Compound & Symmetry & Theory & Mean atomic volume [Å³ per atom] \\
\hline
monoclinic Cu$_{2}$ZnSnO$_{4}$ & No. 13 & HSE06 & 12.5 \\